At the DFT-HSE06 level, a Si vacancy with added H near the interface of SiO2 on Si(001) (model 3) (at a depth of 3.4 Å in the Si from interface 1) (remark: one site in one model; its rebonding leaves an atom further out short of a bond; this method missed its lab check) shows a Fermi contact coupling of 29Si at the atom carrying the most spin, charge state 0 of -196.7 MHz.

According to DFT-HSE06, Zn on Si's site near the interface of pseudomorphic Si0.75Ge0.25 on Si(001) (2.0 Å into the Si0.75Ge0.25 from interface 1, at a site bonded to 4 Si) (remark: one site in one model; this method missed its lab check) has a Fermi contact coupling of 29Si at the atom carrying the most spin, charge state -1 of -100.5 MHz.

At the DFT-HSE06 level, an O vacancy near the interface of HfO2/SiO2 on Si(001) (1.7 Å into the amorphous SiO2 from interface 3, the second interface of SiO2 with HfO2, at a site bonded to 2 Si) (remark: one site in one model; this method missed its lab check) shows a Fermi contact coupling of 29Si at the atom carrying the most spin, charge state +1 of -1140.6 MHz.